ωB97M-V//r²SCAN+rVV10 run on (100) crystal face of the δ form of ZnCl2, reaction Zn* + Cl* + HNMe2(g) → Zn(NMe2)* + HCl(g) at a top Zn atom (originally bonded to 4 Cl), 1.82 nm² cell (remark: not checked against measurements) finished: reaction energy of the ligand's uptake = 0.60 eV
r²SCAN+rVV10//rev-vdW-DF2 run on H atom transfer from adsorbed SiHN(CH3)2 to the Si-terminated Mo5Si3(110) surface, leaving SiN(CH3)2* (remark: the same calculation in rev-vdW-DF2 missed its lab check) finished: activation barrier from the adsorbed reactant = 0.51 eV
binary-encounter-Bethe (BEB) theory on Hartree-Fock orbitals with an ωB97M-V threshold run on gaseous MnO2F, name: fluorodioxomanganese (remark: not checked against measurements; its ionization threshold is unsure; Hartree-Fock's electronic state may differ from DFT's; a ground state's spin is unsure) finished: total electron-impact ionization cross section at 12 eV = 0.00399 Å², total electron-impact ionization cross section at 15 eV = 0.0860 Å², total electron-impact ionization cross section at 20 eV = 0.743 Å², total electron-impact ionization cross section at 30 eV = 2.48 Å², total electron-impact ionization cross section at 50 eV = 4.43 Å², total electron-impact ionization cross section at 70 eV = 5.29 Å²
DFT-HSE06 run on HfO2 (space group Pca21), Ti on Hf's site, net spin 1 μB at charge -1 and 2 μB at charge -2 (remark: such values missed their lab check) finished: relaxation energy (charge -1, from the geometry of charge -2) = 0.96 eV, Huang Rhys factor (charge -1, from the geometry of charge -2) = 16, effective phonon energy (charge -1, along the -1/-2 configuration coordinate) = 53 meV, relaxation energy (charge -2, from the geometry of charge -1) = 0.89 eV, Huang Rhys factor (charge -2, from the geometry of charge -1) = 16, effective phonon energy (charge -2, along the -1/-2 configuration coordinate) = 50 meV
optB88-vdW//rev-vdW-DF2 run on an adlayer of Cp on Si-terminated tetragonal MoSi2(112), 1.65 nm² cell (remark: not checked against measurements; the surface itself rearranges; a forced packing, past saturation) finished: mean formation energy per adsorbate (6.1 per nm², against CH4(g) and H2(g)) = 6.10 eV
one-shot HSE06 on r²SCAN+rVV10 orbitals and geometries run on substrate-free Hf0.5Zr0.5O2 film with a thickness of 6 cation layers, cut parallel to the (001) plane of the polar Pca21 crystal, polar axis c, Hf and Zr in alternate planes, with 1 × (NH2⁻ added on the positive face and H⁺ added on the negative face) per 26 Å² cell (remark: not checked against measurements; sensitive to the arrangement of H; the k-mesh can miss a band edge) finished: electron affinity (from the bulk band edge, polarization's positive face) = 0.45 eV, electron affinity (from the bulk band edge, polarization's negative face) = 1.68 eV
transition-state theory on ωB97M-V//r²SCAN+rVV10 with a CCSD(T) cluster correction run on amorphous SiO2 surface with an OH density of 4.1 nm⁻², etch step (*O)2SiF2 + HCl(g) → (*O)SiClF2 + *OH (HCl breaking the Si-O back bond; once the site has reacted with 1 HF), at a site where one Si atom starts bonded to F at 1.57, F at 1.58, O at 1.59, O at 1.61 Å, 1.45 nm² cell (remark: r2SCAN+rVV10 missed its lab check on barriers; one patch of a glass that a learned potential made; one site of one small amorphous model; the surface is metastable, as it has a lower form) finished: log10 of the rate of crossing the barrier in s⁻¹ (from the gas at 1 Torr, per free site, 25 °C) = -18.2, log10 of the rate of crossing the barrier in s⁻¹ (from the gas at 1 Torr, per free site, 250 °C) = -9.4, log10 of the rate of crossing the barrier in s⁻¹ (from the gas at 1 Torr, per free site, 600 °C) = -4.6, log10 of the rate constant of crossing the barrier in s⁻¹ (from the adsorbed state, 25 °C) = -14.4, log10 of the rate constant of crossing the barrier in s⁻¹ (from the adsorbed state, 250 °C) = -3.2, log10 of the rate constant of crossing the barrier in s⁻¹ (from the adsorbed state, 600 °C) = 2.8
ωB97M-V//ωB97X-D3(BJ) run on gas-phase dissociation GeF4(OMe2) → GeF4 + Me2O (remark: not checked against measurements) finished: bond dissociation energy at 0 K = 0.48 eV
LAK with a full core hole on r²SCAN geometries run on indium zinc oxide (amorphous, 1 In per 3 Zn), O atom (neighbours Zn at 1.96 Å (which has 4 O), Zn at 1.98 Å (4 O), Zn at 2.00 Å (4 O), Zn at 2.00 Å (4 O)), defect-free, quenched sample 4, 1 eV broadening, energy scale calibrated to ZnO's measured peak (remark: such values missed their lab check; a learned potential made the glass) finished: onset of the O K-edge absorption (where the cross-section reaches 0.25 Mb) = 532.22 eV, centroid of the O K-edge absorption (over 528 to 548 eV) = 538.51 eV, peak energy of the O K-edge absorption (1st of 4 peaks) = 535.0 eV, peak energy of the O K-edge absorption (2nd of 4 peaks) = 540.9 eV, peak energy of the O K-edge absorption (3rd of 4 peaks) = 543.7 eV, peak energy of the O K-edge absorption (4th of 4 peaks) = 547.1 eV
ωB97M-V/C-PCM//B3LYP-D4 run on the aqueous cleavage of the Si-N bond of Si(OH)F2-NHSiH3 (a cluster model of silicon nitride) by F⁻, 3 further explicit waters, etchant at 1 mol/L, associative path (remark: this method missed its lab check; ωB97M-V's Si-N barriers are far below those from measured etch rates) finished: Gibbs energy barrier at 25 °C (largest rise from the reactants or any minimum reached first, even off the path) = 61.0 kJ/mol, log10 of the Eyring rate per bond in s⁻¹ (25 °C, 1 mol/L of etchant) = 2.1
r²SCAN-D4/SMD//B3LYP-D4 run on SiON wet-etch step in which HF cleaves the Si-N bond of the model cluster Si(NHSiH3)(OSiH3)(OH)-NHSiH3 in water, 3 further explicit waters, etchant at 1 mol/L, associative path (remark: this method missed its lab check) finished: Gibbs energy of the reactant complex relative to the separated reactants (25 °C) = 30.5 kJ/mol, Gibbs energy of the first transition state relative to the separated reactants (Si-F forms, 25 °C) = 48.2 kJ/mol, Gibbs energy of the first intermediate relative to the separated reactants (adduct, 25 °C) = -6.9 kJ/mol, Gibbs energy of the second intermediate relative to the separated reactants (adduct, 25 °C) = -8.5 kJ/mol, Gibbs energy of the second transition state relative to the separated reactants (Si-N breaks, 25 °C) = 1.9 kJ/mol, Gibbs energy of the product complex relative to the separated reactants (25 °C) = -24.3 kJ/mol
ωB97M(2)//PBE0-D3(BJ) run on gas-phase reaction Fe(guan)3 → Fe(guan)2 + guan, guan: N,N'-diisopropyl-2-dimethylamidoguanidinato (remark: not checked against measurements; a ground state's spin is unsure) finished: bond dissociation enthalpy at 298 K = 168.3 kJ/mol
DD-RSH-CAM run on cuprite (Cu2O), S replacing O finished: distance from the S atom to its nearest neighbour, Cu (charge 0) = 2.11 Å, displacement of the S atom from the lattice site (charge 0) = 0.02 Å
ωB97M-V/C-PCM//B3LYP-D4 run on Si-Ge bond breaking by H2O, with assistance from HF, in the water-solvated Si(GeH3)(OH)2-GeH3 cluster model of SiGe, 3 further explicit waters, etchant at 1 mol/L, an alternative to the lowest path found, associative path (remark: this method missed its lab check; ωB97M-V's barriers for Ge and SiGe are far above those from measured etch rates) finished: Gibbs energy barrier at 25 °C (largest rise from the reactants or any minimum reached first) = 97.3 kJ/mol
vdW-DF2 run on SiMe3(NHSiMe3) adsorbed on bare Mo(110), coverage 0.89 per nm², intact (remark: the same calculation in r2SCAN+rVV10 missed its lab check) finished: adsorption energy (negative if bound) = -0.57 eV
DFT-r2SCAN run on C dangling bond (backed by three Si, a C adatom over a second-layer C) with added F near the interface of SiO2 on the polar faces of 4H-SiC, 0.4 Å into the amorphous SiO2 from interface 1, the Si face, (0001), of 4H-SiC against SiO2 (remark: one site in one model; the site was built around H, so may be tight; a lower structure may be missing; not checked against measurements) finished: binding energy (positive if bound) relative to interstitial F 7.3 Å into the 4H-SiC (Fermi level at the VBM of 4H-SiC) = 2.72 eV, binding energy (positive if bound) relative to interstitial F 7.3 Å into the 4H-SiC (Fermi level at mid-gap of 4H-SiC) = 4.10 eV, binding energy (positive if bound) relative to interstitial F 7.3 Å into the 4H-SiC (Fermi level at the CBM of 4H-SiC) = 3.50 eV
ωB97X-D3(BJ) run on gaseous Si(GeH3)F3⁺, doublet, cation of: trifluoro(germyl)silane finished: Si-Ge distance = 2.700 Å, Si-F distance (center to ligand) = 1.550 Å, smallest F-Si-F angle = 115 degrees, largest F-Si-F angle = 116 degrees, smallest F-Si-Ge angle = 102 degrees, largest F-Si-Ge angle = 103 degrees
DFT-HSE06 run on AlAs finished: on-site force constant of Al (in any direction) = 10.2 eV/Å²
ωB97M-V//ωB97X-D3(BJ) run on gas-phase dissociation CoMe⁺ → Co + CH3⁺ (remark: not checked against measurements; the double hybrid and the other functionals disagree) finished: dissociation energy at 0 K = 4.72 eV
HSE06 on r²SCAN geometries run on amorphous-phase InGaZnO4, In atom (bonded to 5 O; 3.18 Å from the defect) at interstitial H (charge +1; as a hydroxyl; nearest metals Ga at 2.5 Å, Zn at 2.6 Å, Zn at 2.7 Å, In at 2.7 Å and Zn at 3.1 Å) (remark: such values missed their lab check, which had only other elements; a learned potential made the glass; the sign means little, as η is near 1) finished: quadrupole coupling C_Q of ¹¹⁵In = 275 MHz
ωB97M-V//ωB97X-D3(BJ) run on gaseous B(CF3)3, name: tris(trifluoromethyl)borane (remark: not checked against measurements; the ion is at best metastable) finished: adiabatic ionization energy (the cation is rearranged) = 10.24 eV
ωB97M-V//ωB97X-D3(BJ) run on gaseous Cr(acac), name: (acetylacetonato)chromium finished: change in the cation's energy on relaxing from the neutral's geometry = -0.57 eV, change in the anion's energy on relaxing from the neutral's geometry = -0.24 eV
ωB97M-V//ωB97X-D3(BJ) run on gaseous Ta(NEtMe)2⁺, rearranged, cation of: bis(ethylmethylamido)tantalum (remark: a ground state's spin is unsure) finished: ground-state spin multiplicity = 3
binary-encounter-Bethe (BEB) theory on Hartree-Fock orbitals with an ωB97M-V threshold run on gaseous ZrHCl3, name: trichlorohydridozirconium (remark: not checked against measurements; Hartree-Fock's electronic state may differ from DFT's) finished: total electron-impact ionization cross section at 12 eV = 0.0507 Å², total electron-impact ionization cross section at 15 eV = 1.19 Å², total electron-impact ionization cross section at 20 eV = 4.69 Å², total electron-impact ionization cross section at 30 eV = 8.99 Å², total electron-impact ionization cross section at 50 eV = 12.3 Å², total electron-impact ionization cross section at 70 eV = 13.0 Å²
LAK with a full core hole on r²SCAN geometries run on amorphous In-Zn oxide (In:Zn = 1:1), O atom (neighbours Zn at 1.91 Å (which has 4 O), In at 2.15 Å (5 O), In at 2.19 Å (6 O), In at 2.20 Å (6 O)), defect-free, quenched sample 3, 1 eV broadening, energy scale calibrated to ZnO's measured peak (remark: such values missed their lab check; a learned potential made the glass) finished: onset of the O K-edge absorption (where the cross-section reaches 0.25 Mb) = 531.87 eV, centroid of the O K-edge absorption (over 528 to 548 eV) = 538.32 eV, peak energy of the O K-edge absorption (1st of 2 peaks) = 533.4 eV, peak energy of the O K-edge absorption (2nd of 2 peaks) = 539.6 eV
DFT-r2SCAN run on an O vacancy with 2 N in place of 2 O beside it near the interface of amorphous HfO2 on amorphous InGa3Zn2O8, 0.7 Å into the amorphous InGa3Zn2O8 from interface 1 (remark: one site in one model; one charge is only metastable; the defect moves or rebonds away from this site; includes a wider rearrangement of the stack; the same calculation in HSE06 missed its lab check) finished: transition level above valence band of amorphous InGa3Zn2O8 (0/-1) = 5.00 eV, transition level above valence band of amorphous InGa3Zn2O8 (0/-2) = 3.46 eV
r²SCAN+rVV10//rev-vdW-DF2 run on reaction Ni(CO)2* → Ni(CO)* + CO* on Ni-terminated δ-Ni2Si(100) (axes b < a < c) (remark: this method puts whole depositions too far uphill) finished: reaction energy (each species adsorbed separately) = -0.34 eV
DFT-r2SCAN run on SiGe (F-43m) with P on 6.25% of the Si sites (1.5×10²¹ cm⁻³), ordered alloy, periodic array of neutral dopants, at the undoped r2SCAN lattice (remark: not checked against measurements) finished: change from spin-orbit coupling in the Fermi level's depth in the band (undoped host with as many electrons in rigid bands) = 0.000 eV
scalar-relativistic r²SCAN run on O + Mg system (two neutral atoms in free space), lowest electronic state found, positive if the Mg end is positive finished: dipole moment (0.7 Å apart) = -2.90 D, dipole moment (0.8 Å apart) = -2.77 D, dipole moment (0.9 Å apart) = -1.90 D, dipole moment (1 Å apart) = 0.53 D, dipole moment (1.1 Å apart) = 1.73 D, dipole moment (1.2 Å apart) = 2.90 D
B2GP-PLYP-D3(BJ)//ωB97X-D3(BJ) run on the gas-phase dissociative ionization e⁻ + Ni(CO)2(NMe3) → Ni(CO)(NMe3)⁺ + CO + 2 e⁻ (remark: not checked against measurements; the double hybrid and the other functionals disagree) finished: thermochemical threshold energy at 0 K = 9.09 eV
ωB97X-D3(BJ) run on the gas-phase ligand exchange SiH2I2 + Al(CH3)3 → SiHI2CH3 + AlH(CH3)2 finished: Si-C distance (new bond in the first product) = 1.85 Å, Si-C Mayer bond order (new bond in the first product) = 1.16, Hirshfeld charge on the Si in the first product = 0.27 e, Al-H distance (new bond in the second product) = 1.59 Å, Al-H Mayer bond order (new bond in the second product) = 0.94, Hirshfeld charge on the Al in the second product = 0.55 e
TASK on r²SCAN geometries run on Ge:In (Fd-3m, [In] = 3.4×10²⁰ cm⁻³, 0.781% of Ge sites), periodic array of neutral dopants, at the undoped r2SCAN lattice, no spin-orbit coupling, conduction band edge taken at L (remark: not checked against measurements) finished: shift of the valence band edge on doping (aligned at the host's cores) = 0.087 eV, spectral weight kept by the valence band edge = 94 %, share of the valence band edge on In = 2.5 %, shift of the conduction band edge on doping (aligned at the host's cores) = 0.028 eV, spectral weight kept by the conduction band edge = 97 %, share of the conduction band edge on In = 0.2 %